[GGA-PBEsol] BiSb3S3Te3 in Imm2, at 4 GPa: average DOS within approximately ±0.2 eV of the Fermi level = 0.489 states/eV per atom
[r²SCAN] hcp Fe in P63/mmc: bulk modulus K = 321 GPa [experimental value: Fe (α (bcc), Im-3m): bulk modulus = 167 GPa (300 K)]
[PET-OMAD-S (machine-learned potential)] Ta12AlSi5C6 in P-62m: elastic stiffness constant C44 = 172.1 GPa, νH = 0.288, polycrystalline longitudinal sound velocity = 5.266 km/s, aggregate shear-wave velocity VS = 2.872 km/s, θD from elastic constants = 399.2 K
[GGA-PBEsol] Ag2MgSiS4 in Pmn21: hole effective mass mh* harmonically averaged over directions = 1.011 m₀
[MGGAC] Mg3Nb6O11 in P-3m1, -2.25% biaxial strain in the (0001) plane: calculated lowest direct bandgap = 1.061 eV
[vdW-DF2] Sc2Te3 in Fddd, +1% biaxial strain in the (100) plane: elastic strain energy = 1.215 meV per atom, average in-plane stress (σxx + σyy)/2 (tensile > 0) = 0.655 GPa
[SOGGA] La2PtGa10 in I4/mmm: volume = 18.9 Å3/atom
[GGA-PBEsol] Pd2AuMg in P42/mmc, +1% uniaxial strain along [110]: average DOS within approximately ±0.4 eV of the Fermi level = 0.305 states/eV per atom, elastic strain energy = 0.521 meV per atom, uniaxial tensile stress (negative in compression) = 1.371 GPa